- free-standing (101) slab of tetragonal (P42/nmc) HfO<sub>2</sub> with 5 cation layers, indexed with a = 3.6 Å, b = 3.6 Å, c = 5.2 Å, coverage of 2 H<sub>2</sub>O per 45 Å² on each surface: r2SCAN+rVV10 (remark: not checked against measurements; it may have no barrier to the lower form; only metastable) average surface M–O_3c bond length 2.10 Å, average Bader charge on surface O atoms bonded to 3 cations -1.32 e, average surface M–O_4c bond length 2.20 Å, average Bader charge on surface O atoms bonded to 4 cations -1.35 e, average M–OH bond length for surface OH coordinated to 1 cation 2.04 Å, mean net Bader charge of OH attached to 1 cation at the surface -0.65 e
- substrate-free Hf<sub>0.5</sub>Zr<sub>0.5</sub>O<sub>2</sub> film with a thickness of 8 cation layers, cut parallel to the (011) plane of the polar Pca21 crystal, polar c axis, layer-by-layer Hf/Zr ordering, coverage of 2 H<sub>2</sub>O on each face with 1 H⁺ relocated from the positive to the negative face, both per 37 Å²: r2SCAN+rVV10 (remark: not checked against measurements) avg. O bond length (O CN = 3, negative polar face) 2.09 Å, average partial charge (Bader) of O with cation coordination number 3 at the negative polar surface -1.30 e, d<sub>avg</sub>(OH–cation) for 1-coordinate OH at the negative polar surface 2.08 Å, mean Bader charge of OH ligands bound to 1 cation on the face at the negative end of the polarization -0.69 e, average M–(μ_2-OH) bond length at the P− surface 2.25 Å, mean Bader charge of μ_2-OH on the face at the negative end of the polarization -0.72 e
- a free-standing (100) film of 6 cation layers cut from rutile (P42/mnm) TiO2, 2×2 cell, with 3 × (O replaced by NH) on each face per 54 Å² cell: r2SCAN+rVV10 (remark: not checked against measurements; sensitive to the arrangement of H) mean d(M–O_3c) on the lower-E<sub>vac</sub> face 1.97 Å, mean Bader (AIM) charge per O atom bonded to 3 cations at the face whose vacuum level lies lower -1.22 e
- free-standing (100) slab of tetragonal (P42/nmc) ZrO<sub>2</sub> with 6 cation layers, pristine surface, indexed using lattice parameters 3.6, 3.6 and 5.2 Å: r2SCAN+rVV10 (remark: not checked against measurements; the film left that phase as it relaxed, and what it became depends on the search) average surface M–O_3c bond length 2.15 Å, average Bader charge on surface O atoms bonded to 3 cations -1.32 e
- free-standing (01-11) film of 8 cation layers cut from hexagonal (P-3m1) La2O3, pristine surface, indexed using lattice parameters 3.9, 3.9 and 6.1 Å: r2SCAN+rVV10 (remark: not checked against measurements) average surface M–O_3c bond length 2.34 Å, average Bader charge on surface O atoms bonded to 3 cations -1.37 e, average surface M–O_4c bond length 2.35 Å, average Bader charge on surface O atoms bonded to 4 cations -1.34 e, average surface M–O_5c bond length 2.70 Å, average Bader charge on surface O atoms bonded to 5 cations -1.44 e
- isolated slab of 6 cation layers cleaved from bulk α-Al<sub>2</sub>O<sub>3</sub> (corundum, R-3c) along the (11-20) plane, indexed with a = 4.8 Å, b = 4.8 Å, c = 13.0 Å, coverage of 2 H<sub>2</sub>O per 36 Å² on each surface: r2SCAN+rVV10 (remark: not checked against measurements) average surface M–O_3c bond length 1.83 Å, average Bader charge on surface O atoms bonded to 3 cations -1.65 e, average surface M–O_4c bond length 1.92 Å, average Bader charge on surface O atoms bonded to 4 cations -1.67 e, average M–OH bond length for surface OH coordinated to 1 cation 1.81 Å, mean net Bader charge of OH attached to 1 cation at the surface -0.80 e
- unsupported 4-cation-layer slab model of the rutile (P42/mnm) GeO<sub>2</sub> (110) surface, 2×1 supercell, 2 H<sub>2</sub>O adsorbed on each surface per 36 Å² cell: r2SCAN+rVV10 (remark: not checked against measurements) average surface M–O_3c bond length 1.90 Å, average Bader charge on surface O atoms bonded to 3 cations -1.30 e, average M–OH bond length for surface OH coordinated to 1 cation 1.86 Å, mean net Bader charge of OH attached to 1 cation at the surface -0.64 e, average metal–OH bond length of surface μ_2-OH 1.93 Å, mean net Bader charge of OH bridging 2 cations at the surface -0.61 e
- a free-standing (110) film of 8 cation layers cut from cubic (fluorite, Fm-3m) CeO2, with 1 H2O taken up on each face per 42 Å² cell: r2SCAN+rVV10 (remark: not checked against measurements; sensitive to the arrangement of H) average bond length of 3-fold coordinated O at the surface with the higher vacuum level 2.28 Å, mean net atomic charge from Bader analysis for oxygen bonded to 3 cations at the surface with the higher vacuum energy level -1.15 e, mean d(cation–OH) for OH bonded to 1 cation on the face with higher E<sub>vac</sub> 2.12 Å, average OH Bader charge on the termination with the higher vacuum level (species bound to 1 cation) -0.61 e, ⟨d(OH–cation)⟩ for OH shared by 3 cations (higher-vacuum-level surface) 2.52 Å, average partial charge (Bader) on OH attached to 3 cations on the face where the vacuum level is higher -0.68 e
- unsupported (0001) nanosheet of 2 cation layers taken from the wurtzite polymorph of AlN (P6_3mc), 2×2 cell, with 3 × (OH⁻ added on the positive face and H⁺ added on the negative face) per 33 Å² cell, faces named by its polarization as cut: r2SCAN+rVV10 (remark: not checked against measurements; the film left that phase as it relaxed, and what it became depends on the search; the phase may yet survive in DFT) average M–O_3c bond length on the positive polar face 1.89 Å, average Bader charge of 3-fold coordinated O on the positive polar surface -1.69 e
- unsupported (0001) nanosheet of 2 cation layers taken from the wurtzite polymorph of ZnO (P6_3mc), (2×2) surface cell, OH⁻ on the positive face and H⁺ on the negative face, 2 of each added per 36 Å²: r2SCAN+rVV10 (remark: not checked against measurements) avg. O bond length (O CN = 3, negative polar face) 1.90 Å, average partial charge (Bader) of O with cation coordination number 3 at the negative polar surface -1.24 e, average M–(μ_3-OH) bond length at the P− surface 2.06 Å, mean Bader charge of μ_3-OH on the face at the negative end of the polarization -0.65 e
- a free-standing (-201) film of 6 cation layers cut from β (C2/m) Ga2O3, indexed on a 12.2 × 3.0 × 5.8 Å cell, at -2% biaxial strain, bare: r2SCAN+rVV10 (remark: not checked against measurements) average surface M–O_3c bond length 1.87 Å, average Bader charge on surface O atoms bonded to 3 cations -1.26 e, average surface M–O_4c bond length 2.03 Å, average Bader charge on surface O atoms bonded to 4 cations -1.31 e